{"formula": "Ga3Al2As4Sb", "sg": "Cm", "xc": "PBEsol", "lowest Γ-point phonon frequency excluding acoustic modes (imaginary reported as negative) [cm⁻¹]": 55.05}
{"formula": "PtAu8", "sg": "No. 139", "xc": "EAM (force field)", "lowest Γ-point phonon frequency excluding acoustic modes (imaginary reported as negative) [cm⁻¹]": 62.37}
{"formula": "In3Cu2Co2Sb3", "sg": "No. 156", "xc": "PBEsol", "lowest Γ-point phonon frequency excluding acoustic modes (imaginary reported as negative) [cm⁻¹]": 51.27}
{"formula": "Ag5Cu4", "sg": "No. 164", "xc": "SevenNet-0 (machine-learned potential)", "lowest Γ-point phonon frequency excluding acoustic modes (imaginary reported as negative) [cm⁻¹]": 23.13}
{"formula": "W4Cr5", "sg": "I4/mmm", "xc": "PBEsol", "lowest Γ-point phonon frequency excluding acoustic modes (imaginary reported as negative) [cm⁻¹]": 114.4}
{"formula": "Sr2Bi2O2S3", "sg": "No. 12", "xc": "MACE-MPA-0 (machine-learned potential)", "lowest Γ-point phonon frequency excluding acoustic modes (imaginary reported as negative) [cm⁻¹]": 48.30}
{"formula": "W2Fe3Si", "sg": "P63/mmc", "xc": "MACE-MPA-0 (machine-learned potential)", "lowest Γ-point phonon frequency excluding acoustic modes (imaginary reported as negative) [cm⁻¹]": 81.68}
{"formula": "MgTiIrGa", "sg": "No. 216", "xc": "MACE-MPA-0+D3(BJ) (machine-learned potential)", "lowest Γ-point phonon frequency excluding acoustic modes (imaginary reported as negative) [cm⁻¹]": 155.0}
{"formula": "ordered Ti2CGe0.5Sn0.5", "sg": "No. 187", "xc": "PBEsol", "lowest Γ-point phonon frequency excluding acoustic modes (imaginary reported as negative) [cm⁻¹]": 80.18}
{"formula": "Ca4BiTe2Br", "sg": "No. 139", "xc": "PBEsol", "lowest Γ-point phonon frequency excluding acoustic modes (imaginary reported as negative) [cm⁻¹]": 48.70}
{"formula": "Zr4InC2S", "sg": "No. 187", "xc": "PBEsol", "lowest Γ-point phonon frequency excluding acoustic modes (imaginary reported as negative) [cm⁻¹]": 75.18}
{"formula": "HfTa4Ir5", "sg": "P4/mmm", "xc": "PBEsol", "lowest Γ-point phonon frequency excluding acoustic modes (imaginary reported as negative) [cm⁻¹]": 40.74}